Relaxed structures from a DFT study of Ag at the coincidence interface of Cu(111) with two sheets of 2H-MoS2

They can include metastable forms and reference structures, such as a clean host or a free molecule. Learned potentials proposed many of the starting structures, and made any amorphous part.

A periodic cell (AgCu113Mo24S48), relaxed in r2SCAN+rVV10 with the first 31 atoms held:
186
Lattice="-10.0695 4.3602 0 1.2587 -10.9005 0 0 0 24.2559" pbc="T T T"
Cu -2.632 -4.004 0.628
Cu -3.869 -6.248 0.667
Cu -1.297 -6.196 0.668
Cu -5.198 -4.065 0.668
Cu -0.071 -3.953 0.667
Cu -3.957 -1.812 0.667
Cu -1.402 -1.752 0.668
Cu 1.121 -10.512 0.813
Cu -2.593 -8.385 0.753
Cu -0.075 -8.361 0.813
Cu -6.429 -6.229 0.761
Cu -7.684 -4.04 0.813
Cu -8.876 -1.82 0.761
Cu -6.446 -1.847 0.753
Cu -7.65 0.378 0.776
Cu -5.177 0.36 0.776
Cu -2.661 0.397 0.761
Cu -6.398 2.511 0.776
Cu -8.927 2.58 0.753
S -2.632 -4.004 22.599
S -2.005 -9.454 22.706
S -7.037 -7.277 22.706
S -3.888 -6.867 22.655
S -0.783 -6.52 22.654
S -8.926 -4.731 22.714
S -5.735 -4.347 22.654
S -7.665 -1.823 22.706
S -4.483 -1.485 22.655
S -1.378 -1.145 22.654
S -9.595 0.699 22.655
S -6.408 1.083 22.722
Cu -2.608 -6.895 2.733
Cu -3.884 -4.739 2.694
Cu -1.369 -4.717 2.695
Cu -5.151 -2.58 2.736
Cu -2.646 -2.552 2.697
Cu -0.142 -2.534 2.736
Cu -1.365 -9.08 2.807
Cu -7.683 -6.903 2.808
Cu -5.137 -6.906 2.762
Cu -0.103 -6.892 2.784
Cu -6.403 -4.749 2.784
Cu -7.666 -2.564 2.81
Cu -8.935 -0.358 2.764
Cu -6.412 -0.385 2.783
Cu -3.897 -0.383 2.764
Cu -1.397 -0.365 2.786
Cu -7.68 1.822 2.783
Cu -5.136 1.816 2.782
Cu -8.929 -4.728 2.851
Cu -3.882 -7.622 4.8
Cu -1.375 -7.618 4.821
Cu -7.667 -5.458 4.849
Cu -5.137 -5.453 4.811
Cu -2.63 -5.442 4.788
Cu -0.127 -5.44 4.813
Cu -6.398 -3.289 4.826
Cu -3.884 -3.29 4.795
Cu -1.389 -3.279 4.798
Cu -7.673 -1.097 4.818
Cu -5.146 -1.118 4.805
Cu -2.641 -1.115 4.819
Cu -0.135 -1.103 4.826
Cu -8.945 1.088 4.806
Cu -6.411 1.083 4.8
Cu -3.891 1.078 4.815
Cu -7.67 3.269 4.814
Cu -0.128 -9.821 4.852
Cu -8.932 -3.266 4.852
Cu -2.633 -8.352 6.849
Cu -5.15 0.34 6.831
Cu -7.676 0.355 6.839
Cu -6.411 2.542 6.829
Cu 1.121 -10.551 6.88
Cu -0.127 -8.351 6.881
Cu -6.41 -6.184 6.866
Cu -3.882 -6.172 6.873
Cu -1.376 -6.16 6.881
Cu -7.668 -4.008 6.881
Cu -5.137 -4.016 6.897
Cu -2.636 -4.008 6.917
Cu -0.132 -3.994 6.889
Cu -3.892 -1.853 6.888
Cu -8.931 -1.808 6.877
Cu -6.401 -1.844 6.858
Cu -1.393 -1.839 6.901
Cu -2.649 0.344 6.88
Cu -8.946 2.534 6.858
Cu -5.154 1.787 8.832
Cu -1.392 -9.085 8.899
Cu -7.693 -6.912 8.887
Cu -5.151 -6.908 8.88
Cu -2.601 -6.893 8.919
Cu -0.109 -6.879 8.928
Cu -8.945 -4.73 8.899
Cu -6.406 -4.742 8.93
Cu -7.665 -2.551 8.896
Cu -6.414 -0.392 8.852
Cu -3.92 -0.411 8.911
Cu -1.413 -0.384 8.942
Cu -8.93 -0.338 8.92
Cu -7.675 1.815 8.855
Cu -3.884 -4.749 9.012
Cu -1.363 -4.709 9.002
Cu -5.158 -2.578 8.967
Cu -2.65 -2.566 9.013
Cu -0.127 -2.534 8.968
Cu -6.447 1.033 10.825
Cu -0.134 -9.806 10.916
Cu -7.704 -5.464 10.908
Cu -8.903 -3.28 10.909
Cu -7.676 -1.09 10.893
Cu -3.899 1.013 10.875
Cu -7.721 3.264 10.867
Ag -3.871 -7.671 11.037
Cu -1.27 -7.656 10.97
Cu -5.214 -5.467 11.019
Cu -0.043 -5.425 11.029
Cu -6.47 -3.301 10.986
Cu -5.233 -1.108 10.978
Cu -2.692 -1.077 11.035
Cu -0.139 -1.034 10.989
Cu -8.896 1.141 10.978
Cu -2.555 -5.428 11.068
Cu -3.945 -3.289 11.077
Cu -1.354 -3.217 11.075
S -0.554 -8.376 13.283
S -5.539 -6.168 13.319
S -7.426 -3.649 13.278
S -9.38 -1.118 13.312
S -6.163 -0.769 13.293
S -3.024 -0.429 13.322
S -8.098 1.769 13.29
S -9.969 4.303 13.279
S -3.667 -8.75 13.372
S -2.429 -5.81 13.363
S -4.269 -3.299 13.363
S -1.176 -2.961 13.362
Mo -1.98 -9.489 14.899
Mo -7.027 -7.293 14.873
Mo -3.885 -6.921 14.925
Mo -0.745 -6.574 14.909
Mo -8.918 -4.751 14.862
Mo -5.772 -4.377 14.909
Mo -7.663 -1.846 14.873
Mo -4.505 -1.485 14.915
Mo -1.357 -1.126 14.912
Mo -9.552 0.693 14.907
Mo -6.409 1.049 14.885
Mo -2.623 -4.025 14.958
S -0.51 -8.401 16.444
S -8.69 -6.552 16.433
S -7.471 -3.656 16.433
S -6.206 -0.759 16.446
S -8.074 1.797 16.442
S -5.58 -6.202 16.458
S -2.41 -5.859 16.495
S -4.32 -3.291 16.491
S -1.136 -2.927 16.49
S -9.33 -1.129 16.451
S -3.033 -0.392 16.468
S -4.933 2.134 16.455
S -3.911 -6.93 19.522
S -0.73 -6.567 19.524
S -5.801 -4.373 19.524
S -2.632 -4.006 19.475
S -4.525 -1.435 19.522
S -1.365 -1.078 19.524
S -9.529 0.708 19.522
S -2.006 -9.442 19.552
S -7.048 -7.286 19.552
S -8.925 -4.733 19.566
S -7.653 -1.83 19.552
S -6.408 1.081 19.558
Mo -2.429 -5.818 21.044
Mo -4.303 -3.274 21.043
Mo -1.163 -2.924 21.043
Mo -3.687 -8.725 21.109
Mo -0.539 -8.363 21.115
Mo -8.715 -6.554 21.115
Mo -5.573 -6.183 21.088
Mo -7.452 -3.639 21.115
Mo -9.345 -1.103 21.087
Mo -6.191 -0.732 21.109
Mo -3.047 -0.37 21.087
Mo -8.087 1.801 21.109

A periodic cell (AgCu113Mo24S48), relaxed in r2SCAN+rVV10 with the first 31 atoms held:
186
Lattice="-10.0695 4.3602 0 1.2587 -10.9005 0 0 0 24.2559" pbc="T T T"
Cu -2.632 -4.004 0.628
Cu -3.869 -6.248 0.667
Cu -1.297 -6.196 0.668
Cu -5.198 -4.065 0.668
Cu -0.071 -3.953 0.667
Cu -3.957 -1.812 0.667
Cu -1.402 -1.752 0.668
Cu 1.121 -10.512 0.813
Cu -2.593 -8.385 0.753
Cu -0.075 -8.361 0.813
Cu -6.429 -6.229 0.761
Cu -7.684 -4.04 0.813
Cu -8.876 -1.82 0.761
Cu -6.446 -1.847 0.753
Cu -7.65 0.378 0.776
Cu -5.177 0.36 0.776
Cu -2.661 0.397 0.761
Cu -6.398 2.511 0.776
Cu -8.927 2.58 0.753
S -2.632 -4.004 22.599
S -2.005 -9.454 22.706
S -7.037 -7.277 22.706
S -3.888 -6.867 22.655
S -0.783 -6.52 22.654
S -8.926 -4.731 22.714
S -5.735 -4.347 22.654
S -7.665 -1.823 22.706
S -4.483 -1.485 22.655
S -1.378 -1.145 22.654
S -9.595 0.699 22.655
S -6.408 1.083 22.722
Cu -2.606 -6.898 2.735
Cu -3.882 -4.742 2.694
Cu -1.368 -4.721 2.695
Cu -5.149 -2.581 2.736
Cu -2.645 -2.554 2.696
Cu -0.14 -2.537 2.734
Cu -1.362 -9.083 2.809
Cu -7.679 -6.907 2.808
Cu -5.135 -6.91 2.764
Cu -0.101 -6.897 2.786
Cu -6.4 -4.752 2.784
Cu -7.664 -2.567 2.809
Cu -8.934 -0.362 2.764
Cu -6.411 -0.388 2.784
Cu -3.895 -0.385 2.765
Cu -1.395 -0.368 2.784
Cu -7.678 1.819 2.784
Cu -5.134 1.814 2.784
Cu -8.925 -4.732 2.851
Cu -3.878 -7.628 4.806
Cu -1.372 -7.625 4.826
Cu -7.658 -5.466 4.85
Cu -5.131 -5.459 4.814
Cu -2.627 -5.448 4.793
Cu -0.125 -5.449 4.816
Cu -6.394 -3.295 4.824
Cu -3.88 -3.293 4.794
Cu -1.385 -3.286 4.792
Cu -7.671 -1.105 4.816
Cu -5.143 -1.121 4.806
Cu -2.637 -1.12 4.816
Cu -0.129 -1.111 4.823
Cu -8.943 1.081 4.804
Cu -6.407 1.078 4.803
Cu -3.888 1.074 4.818
Cu -7.664 3.263 4.818
Cu -0.122 -9.829 4.85
Cu -8.927 -3.276 4.851
Cu -7.674 0.342 6.834
Cu -5.146 0.34 6.84
Cu -6.403 2.532 6.839
Cu 1.133 -10.562 6.876
Cu -2.63 -8.358 6.861
Cu -0.122 -8.363 6.879
Cu -6.394 -6.197 6.876
Cu -3.872 -6.18 6.882
Cu -1.376 -6.172 6.894
Cu -7.655 -4.022 6.88
Cu -5.129 -4.022 6.893
Cu -2.627 -4.011 6.91
Cu -0.129 -4.007 6.886
Cu -6.397 -1.852 6.855
Cu -3.887 -1.854 6.887
Cu -8.928 -1.827 6.875
Cu -1.385 -1.847 6.892
Cu -2.644 0.337 6.876
Cu -8.939 2.522 6.856
Cu -6.41 -0.404 8.848
Cu -7.667 1.783 8.848
Cu -1.386 -9.098 8.899
Cu -7.68 -6.925 8.886
Cu -5.104 -6.925 8.904
Cu -0.114 -6.9 8.933
Cu -6.383 -4.763 8.935
Cu -8.935 -4.74 8.891
Cu -7.657 -2.571 8.895
Cu -8.93 -0.372 8.907
Cu -3.917 -0.405 8.915
Cu -1.406 -0.391 8.927
Cu -5.146 1.796 8.864
Cu -2.607 -6.916 8.96
Cu -3.863 -4.747 8.996
Cu -1.362 -4.724 9.008
Cu -5.151 -2.586 8.958
Cu -2.642 -2.565 9.005
Cu -0.123 -2.55 8.957
Cu -6.377 1.005 10.831
Cu -0.131 -9.812 10.906
Cu -7.711 -5.437 10.899
Cu -8.909 -3.283 10.91
Cu -7.662 -1.108 10.887
Cu -3.899 1.044 10.893
Cu -8.921 1.053 10.947
Cu -3.786 -7.725 10.973
Cu -1.305 -7.68 10.987
Cu -5.107 -5.469 11.015
Cu -0.056 -5.46 11.029
Cu -6.453 -3.317 10.98
Cu -5.213 -1.129 10.966
Cu -2.698 -1.073 11.026
Cu -0.181 -1.05 10.97
Ag -7.641 3.237 11.039
Cu -2.58 -5.503 11.07
Cu -3.925 -3.291 11.068
Cu -1.369 -3.245 11.072
S -3.696 -8.695 13.283
S -0.571 -8.349 13.275
S -5.554 -6.139 13.329
S -7.447 -3.631 13.273
S -9.404 -1.099 13.314
S -6.188 -0.747 13.28
S -3.045 -0.409 13.307
S -8.131 1.778 13.322
S -9.991 4.324 13.28
S -2.449 -5.791 13.359
S -4.288 -3.281 13.357
S -1.196 -2.945 13.359
Mo -2.015 -9.458 14.866
Mo -7.051 -7.269 14.882
Mo -3.904 -6.903 14.91
Mo -0.767 -6.554 14.907
Mo -8.94 -4.732 14.858
Mo -5.791 -4.352 14.91
Mo -7.685 -1.825 14.868
Mo -4.527 -1.462 14.901
Mo -1.379 -1.104 14.905
Mo -9.581 0.706 14.916
Mo -6.417 1.08 14.863
Mo -2.646 -4.004 14.955
S -3.692 -8.744 16.432
S -0.543 -8.388 16.429
S -8.718 -6.531 16.434
S -7.494 -3.634 16.431
S -6.223 -0.729 16.429
S -3.061 -0.358 16.447
S -8.085 1.812 16.439
S -5.594 -6.181 16.456
S -2.435 -5.841 16.488
S -4.34 -3.262 16.486
S -1.164 -2.903 16.49
S -9.351 -1.116 16.455
S -3.912 -6.93 19.522
S -0.731 -6.566 19.524
S -5.801 -4.372 19.524
S -2.633 -4.005 19.475
S -4.526 -1.435 19.521
S -1.366 -1.077 19.524
S -9.53 0.709 19.521
S -2.007 -9.441 19.552
S -7.048 -7.286 19.552
S -8.926 -4.732 19.565
S -7.653 -1.829 19.552
S -6.409 1.082 19.558
Mo -2.43 -5.817 21.043
Mo -4.303 -3.274 21.043
Mo -1.164 -2.923 21.043
Mo -3.687 -8.724 21.109
Mo -0.539 -8.363 21.115
Mo -8.716 -6.554 21.115
Mo -5.573 -6.183 21.088
Mo -7.453 -3.639 21.115
Mo -9.345 -1.103 21.087
Mo -6.192 -0.732 21.109
Mo -3.048 -0.369 21.087
Mo -8.088 1.801 21.109

A periodic cell (AgCu113Mo24S48), relaxed in r2SCAN+rVV10 with the first 31 atoms held:
186
Lattice="-10.0695 4.3602 0 1.2587 -10.9005 0 0 0 24.2559" pbc="T T T"
Cu -2.632 -4.004 0.628
Cu -3.869 -6.248 0.667
Cu -1.297 -6.196 0.668
Cu -5.198 -4.065 0.668
Cu -0.071 -3.953 0.667
Cu -3.957 -1.812 0.667
Cu -1.402 -1.752 0.668
Cu 1.121 -10.512 0.813
Cu -2.593 -8.385 0.753
Cu -0.075 -8.361 0.813
Cu -6.429 -6.229 0.761
Cu -7.684 -4.04 0.813
Cu -8.876 -1.82 0.761
Cu -6.446 -1.847 0.753
Cu -7.65 0.378 0.776
Cu -5.177 0.36 0.776
Cu -2.661 0.397 0.761
Cu -6.398 2.511 0.776
Cu -8.927 2.58 0.753
S -2.632 -4.004 22.599
S -2.005 -9.454 22.706
S -7.037 -7.277 22.706
S -3.888 -6.867 22.655
S -0.783 -6.52 22.654
S -8.926 -4.731 22.714
S -5.735 -4.347 22.654
S -7.665 -1.823 22.706
S -4.483 -1.485 22.655
S -1.378 -1.145 22.654
S -9.595 0.699 22.655
S -6.408 1.083 22.722
Cu -2.608 -6.898 2.735
Cu -3.884 -4.743 2.695
Cu -1.37 -4.721 2.695
Cu -5.15 -2.582 2.735
Cu -2.646 -2.554 2.695
Cu -0.141 -2.537 2.734
Cu -1.364 -9.083 2.808
Cu -7.681 -6.906 2.808
Cu -5.137 -6.909 2.764
Cu -0.103 -6.896 2.785
Cu -6.402 -4.752 2.785
Cu -7.665 -2.566 2.808
Cu -8.936 -0.361 2.763
Cu -6.412 -0.387 2.784
Cu -3.897 -0.385 2.763
Cu -1.396 -0.368 2.784
Cu -7.68 1.819 2.784
Cu -5.136 1.814 2.784
Cu -8.927 -4.732 2.851
Cu -3.882 -7.628 4.805
Cu -1.374 -7.624 4.825
Cu -5.134 -5.46 4.815
Cu -2.631 -5.448 4.794
Cu -0.128 -5.448 4.814
Cu -6.396 -3.293 4.824
Cu -3.884 -3.293 4.794
Cu -1.389 -3.286 4.793
Cu -7.674 -1.103 4.816
Cu -5.146 -1.12 4.805
Cu -2.642 -1.12 4.814
Cu -0.133 -1.11 4.823
Cu -8.946 1.08 4.804
Cu -6.411 1.078 4.804
Cu -3.891 1.074 4.817
Cu -7.667 3.262 4.817
Cu -0.125 -9.828 4.85
Cu -7.662 -5.467 4.85
Cu -8.928 -3.273 4.851
Cu -7.678 0.346 6.839
Cu -5.151 0.339 6.839
Cu -6.408 2.532 6.84
Cu 1.126 -10.562 6.876
Cu -2.63 -8.358 6.854
Cu -0.119 -8.359 6.877
Cu -6.4 -6.2 6.876
Cu -3.88 -6.184 6.886
Cu -1.379 -6.171 6.891
Cu -7.658 -4.022 6.878
Cu -5.134 -4.025 6.891
Cu -2.636 -4.014 6.915
Cu -0.135 -4.006 6.885
Cu -3.894 -1.853 6.885
Cu -8.931 -1.82 6.876
Cu -6.402 -1.848 6.855
Cu -1.396 -1.846 6.89
Cu -2.648 0.337 6.875
Cu -8.947 2.523 6.853
Cu -1.374 -9.092 8.888
Cu -7.687 -6.929 8.887
Cu -5.125 -6.938 8.916
Cu -2.607 -6.914 8.949
Cu -0.111 -6.892 8.933
Cu -6.389 -4.77 8.934
Cu -8.931 -4.745 8.892
Cu -7.663 -2.576 8.888
Cu -5.16 -2.595 8.949
Cu -0.146 -2.544 8.947
Cu -8.935 -0.352 8.916
Cu -6.418 -0.401 8.852
Cu -3.922 -0.404 8.917
Cu -1.412 -0.393 8.933
Cu -7.686 1.807 8.851
Cu -5.138 1.801 8.852
Cu -3.88 -4.761 9.007
Cu -1.372 -4.722 9.007
Cu -2.661 -2.569 9.007
Cu -0.117 -9.814 10.907
Cu -7.692 -5.478 10.907
Cu -8.919 -3.306 10.908
Cu -7.699 -1.158 10.877
Cu -3.846 1.07 10.877
Cu -7.701 3.292 10.876
Cu -3.814 -7.654 10.953
Cu -1.311 -7.668 10.979
Cu -5.16 -5.538 11.028
Cu -0.062 -5.443 11.028
Cu -6.463 -3.344 10.979
Cu -5.2 -1.183 10.954
Cu -2.694 -1.075 11.028
Cu -0.142 -1.044 10.978
Cu -8.973 1.141 10.952
Ag -6.416 1.068 11.017
Cu -2.586 -5.493 11.07
Cu -3.941 -3.326 11.07
Cu -1.388 -3.236 11.07
S -3.677 -8.703 13.301
S -0.559 -8.36 13.274
S -5.551 -6.161 13.309
S -7.437 -3.642 13.274
S -9.391 -1.108 13.308
S -6.175 -0.772 13.301
S -3.037 -0.42 13.309
S -8.126 1.786 13.302
S -9.982 4.315 13.273
S -2.439 -5.8 13.357
S -4.279 -3.295 13.357
S -1.19 -2.954 13.357
Mo -2.001 -9.47 14.871
Mo -7.041 -7.279 14.871
Mo -3.896 -6.911 14.907
Mo -0.756 -6.563 14.904
Mo -8.929 -4.742 14.856
Mo -5.782 -4.37 14.904
Mo -7.677 -1.839 14.871
Mo -4.513 -1.477 14.908
Mo -1.37 -1.114 14.904
Mo -9.568 0.701 14.907
Mo -6.412 1.071 14.867
Mo -2.636 -4.016 14.954
S -3.683 -8.752 16.433
S -0.53 -8.396 16.429
S -8.706 -6.542 16.429
S -7.482 -3.649 16.43
S -6.215 -0.74 16.434
S -8.079 1.806 16.433
S -5.587 -6.194 16.451
S -2.425 -5.852 16.486
S -4.332 -3.28 16.486
S -1.151 -2.914 16.486
S -9.343 -1.121 16.451
S -3.047 -0.37 16.451
S -3.912 -6.93 19.522
S -0.73 -6.567 19.524
S -5.801 -4.372 19.524
S -2.632 -4.006 19.475
S -4.525 -1.435 19.521
S -1.365 -1.078 19.524
S -9.529 0.709 19.521
S -2.007 -9.442 19.552
S -7.048 -7.286 19.552
S -8.926 -4.732 19.565
S -7.653 -1.829 19.552
S -6.408 1.081 19.558
Mo -2.429 -5.818 21.043
Mo -4.303 -3.274 21.043
Mo -1.164 -2.924 21.043
Mo -3.687 -8.724 21.109
Mo -0.539 -8.363 21.115
Mo -8.715 -6.554 21.115
Mo -5.573 -6.183 21.088
Mo -7.453 -3.639 21.115
Mo -9.345 -1.103 21.087
Mo -6.191 -0.732 21.109
Mo -3.048 -0.369 21.087
Mo -8.087 1.801 21.109

A periodic cell (AgCu113Mo24S48), relaxed in r2SCAN+rVV10 with the first 31 atoms held:
186
Lattice="-10.0695 4.3602 0 1.2587 -10.9005 0 0 0 24.2559" pbc="T T T"
Cu -2.632 -4.004 0.628
Cu -3.869 -6.248 0.667
Cu -1.297 -6.196 0.668
Cu -5.198 -4.065 0.668
Cu -0.071 -3.953 0.667
Cu -3.957 -1.812 0.667
Cu -1.402 -1.752 0.668
Cu 1.121 -10.512 0.813
Cu -2.593 -8.385 0.753
Cu -0.075 -8.361 0.813
Cu -6.429 -6.229 0.761
Cu -7.684 -4.04 0.813
Cu -8.876 -1.82 0.761
Cu -6.446 -1.847 0.753
Cu -7.65 0.378 0.776
Cu -5.177 0.36 0.776
Cu -2.661 0.397 0.761
Cu -6.398 2.511 0.776
Cu -8.927 2.58 0.753
S -2.632 -4.004 22.599
S -2.005 -9.454 22.706
S -7.037 -7.277 22.706
S -3.888 -6.867 22.655
S -0.783 -6.52 22.654
S -8.926 -4.731 22.714
S -5.735 -4.347 22.654
S -7.665 -1.823 22.706
S -4.483 -1.485 22.655
S -1.378 -1.145 22.654
S -9.595 0.699 22.655
S -6.408 1.083 22.722
Cu -2.61 -6.895 2.737
Cu -3.886 -4.74 2.697
Cu -1.373 -4.717 2.697
Cu -5.153 -2.58 2.734
Cu -2.651 -2.55 2.697
Cu -0.148 -2.532 2.733
Cu -1.363 -9.077 2.807
Cu -7.685 -6.905 2.811
Cu -5.139 -6.908 2.767
Cu -0.104 -6.892 2.787
Cu -6.404 -4.752 2.784
Cu -7.669 -2.564 2.807
Cu -8.94 -0.357 2.762
Cu -6.415 -0.384 2.782
Cu -3.899 -0.382 2.763
Cu -1.4 -0.363 2.787
Cu -7.683 1.823 2.782
Cu -5.137 1.818 2.782
Cu -8.928 -4.728 2.854
Cu -3.885 -7.625 4.81
Cu -1.376 -7.615 4.827
Cu -5.139 -5.457 4.818
Cu -2.636 -5.442 4.797
Cu -0.132 -5.439 4.82
Cu -6.403 -3.297 4.816
Cu -3.893 -3.286 4.799
Cu -1.401 -3.278 4.795
Cu -7.683 -1.096 4.811
Cu -5.151 -1.116 4.8
Cu -2.65 -1.112 4.822
Cu -0.144 -1.102 4.827
Cu -8.962 1.094 4.795
Cu -6.415 1.086 4.797
Cu -3.886 1.085 4.809
Cu -7.673 3.265 4.822
Cu -0.126 -9.818 4.854
Cu -7.667 -5.463 4.854
Cu -8.932 -3.265 4.858
Cu -6.414 -1.871 6.823
Cu -7.718 0.377 6.805
Cu -5.128 0.365 6.806
Cu -6.416 2.537 6.849
Cu 1.123 -10.553 6.884
Cu -2.631 -8.346 6.859
Cu -0.127 -8.349 6.887
Cu -6.407 -6.192 6.881
Cu -3.887 -6.176 6.887
Cu -1.388 -6.159 6.894
Cu -7.672 -4.019 6.887
Cu -5.144 -4.019 6.899
Cu -2.652 -4.002 6.916
Cu -0.155 -3.99 6.888
Cu -8.938 -1.807 6.891
Cu -3.909 -1.841 6.902
Cu -1.407 -1.836 6.901
Cu -2.642 0.348 6.882
Cu -8.962 2.54 6.861
Cu -1.394 -9.089 8.907
Cu -7.689 -6.908 8.907
Cu -5.139 -6.91 8.92
Cu -0.14 -6.892 8.939
Cu -6.404 -4.754 8.944
Cu -8.954 -4.744 8.91
Cu -7.706 -2.6 8.922
Ag -6.427 -0.376 8.897
Cu -3.866 -0.395 8.941
Cu -1.397 -0.385 8.949
Cu -9.003 -0.343 8.938
Cu -7.709 1.861 8.877
Cu -5.139 1.855 8.877
Cu -2.628 -6.9 8.958
Cu -3.889 -4.751 9.011
Cu -1.399 -4.714 9.007
Cu -5.141 -2.613 8.99
Cu -2.652 -2.562 9.02
Cu -0.146 -2.533 8.97
Cu -0.157 -9.803 10.928
Cu -7.702 -5.464 10.92
Cu -8.951 -3.291 10.926
Cu -6.439 1.137 10.95
Cu -3.949 1.074 10.908
Cu -7.672 3.278 10.903
Cu -3.876 -7.678 10.967
Cu -1.357 -7.668 10.974
Cu -5.171 -5.519 11.028
Cu -0.093 -5.436 11.028
Cu -6.482 -3.313 10.996
Cu -7.73 -1.098 10.993
Cu -2.701 -1.06 11.047
Cu -0.131 -1.034 10.997
Cu -8.904 1.147 10.976
Cu -2.61 -5.493 11.069
Cu -3.945 -3.304 11.083
Cu -1.37 -3.229 11.075
Cu -5.23 -1.111 11.071
S -3.645 -8.759 13.267
S -0.519 -8.408 13.258
S -5.517 -6.196 13.299
S -2.406 -5.837 13.345
S -7.395 -3.68 13.27
S -9.351 -1.146 13.296
S -6.132 -0.804 13.283
S -2.997 -0.465 13.315
S -8.081 1.74 13.271
S -9.947 4.271 13.27
S -4.243 -3.329 13.36
S -1.155 -2.991 13.354
Mo -8.891 -4.782 14.849
Mo -6.375 1.032 14.847
Mo -3.86 -6.956 14.888
Mo -0.72 -6.605 14.89
Mo -5.745 -4.408 14.901
Mo -2.599 -4.056 14.949
Mo -7.639 -1.877 14.864
Mo -4.477 -1.515 14.909
Mo -1.332 -1.155 14.905
Mo -9.528 0.662 14.895
Mo -3.225 1.39 14.86
Mo -8.261 3.577 14.857
S -0.495 -8.434 16.417
S -8.663 -6.582 16.422
S -5.547 -6.24 16.438
S -7.446 -3.686 16.424
S -9.309 -1.161 16.438
S -6.181 -0.773 16.424
S -3.011 -0.405 16.449
S -8.04 1.765 16.418
S -4.908 2.108 16.416
S -2.39 -5.898 16.472
S -4.294 -3.321 16.485
S -1.11 -2.958 16.481
S -3.911 -6.931 19.521
S -0.729 -6.568 19.524
S -5.8 -4.373 19.524
S -2.631 -4.007 19.475
S -4.524 -1.436 19.521
S -1.364 -1.079 19.524
S -9.528 0.708 19.521
S -2.006 -9.442 19.551
S -7.047 -7.287 19.552
S -8.925 -4.733 19.565
S -7.652 -1.83 19.551
S -6.407 1.081 19.558
Mo -2.429 -5.818 21.043
Mo -4.302 -3.275 21.043
Mo -1.163 -2.924 21.043
Mo -3.686 -8.725 21.109
Mo -0.538 -8.364 21.115
Mo -8.715 -6.555 21.115
Mo -5.572 -6.184 21.087
Mo -7.452 -3.64 21.115
Mo -9.344 -1.104 21.087
Mo -6.191 -0.733 21.109
Mo -3.047 -0.37 21.087
Mo -8.087 1.8 21.109
